{"formula": "rhombohedral NbScSr2O6", "sg": "R-3", "xc": "PBEsol", "remark": "without LO-TO splitting", "top optical phonon [cm⁻¹]": 809}
{"formula": "monoclinic Mn2TiCrTa2", "sg": "C2/m", "xc": "PBEsol+DMFT", "largest lasting moment of a d shell in the paramagnet [μB]": 0.825, "largest instantaneous moment of a d shell [μB]": 2.206, "mass enhancement of the quasiparticles": 1.651}
{"formula": "rhombohedral Al7As4Sb3", "sg": "R3m", "xc": "r²SCAN", "lattice constant a [Å]": 4.166, "lattice constant c [Å]": 71.58, "density [g/cm³]": 3.954, "mean distance to the nearest neighbour [Å]": 2.512}
{"formula": "orthorhombic VTa2N3", "sg": "Amm2", "xc": "SevenNet-0 (machine-learned potential)", "volume [Å³ per atom]": 10.4}
{"formula": "cubic ordered Sr0.75Ba0.25O", "sg": "Pm-3m", "xc": "SCAN", "calculated band gap [eV]": 2.88}
{"formula": "orthorhombic Cu2SiS2Te", "sg": "Imm2", "case": "pressurized to 12 GPa", "xc": "r²SCAN", "remark": "doubtful", "mean electronic relative permittivity": 9.113, "long-wavelength refractive index (mean over directions)": 3.019}
{"formula": "hexagonal Al3AuY3Si2", "sg": "P-62m", "xc": "HSE06", "calculated band gap [eV]": 0.00}
{"formula": "tetragonal LaNaGeO4", "sg": "P4/nmm", "xc": "PBEsol", "elastic constant C13 [GPa]": 83.60, "elastic constant C33 [GPa]": 183.8, "elastic constant C44 [GPa]": 56.58, "Poisson's ratio (Hill average)": 0.290, "longitudinal speed of sound in a polycrystal [km/s]": 6.112, "transverse speed of sound in a polycrystal [km/s]": 3.321}
{"formula": "MgHg3S2Se2", "sg": "R-3m", "xc": "PBEsol", "energy of formation [eV per atom]": -0.40}
{"formula": "orthorhombic ordered In0.2Al0.8P", "sg": "Imm2", "xc": "r²SCAN", "remark": "doubtful", "mean electron mass [electron masses]": 0.34}
{"formula": "monoclinic TlGaMgSe2Te2", "sg": "C2", "xc": "r²SCAN", "lowest optical phonon at the zone centre (negative if imaginary) [cm⁻¹]": 50.75}
{"formula": "triclinic SnHf2S5Te", "sg": "P1", "xc": "HSE06+D3(BJ)", "calculated smallest direct gap [eV]": 1.534}
{"formula": "PbGeTeO6", "sg": "P312", "xc": "r²SCAN", "mean electron mass [electron masses]": 0.42}
{"formula": "rhombohedral GaCdSbTe", "sg": "R3m", "xc": "r²SCAN", "density [g/cm³]": 5.623, "mean distance to the nearest neighbour [Å]": 2.708, "lattice constant a [Å]": 4.445, "lattice constant c [Å]": 22.34, "mean distance from the Cd site to its 4 nearest neighbours [Å]": 2.812}
{"formula": "rhombohedral PtNa2Br6", "sg": "R-3", "xc": "HSE06+D3(BJ)", "mean electron mass [electron masses]": 1.32}
{"formula": "rhombohedral Sn2Pb2SeTe3", "sg": "R3m", "case": "(0001) in-plane biaxial strain of +1%", "xc": "rev-vdW-DF2", "volume [Å³ per atom]": 32.3}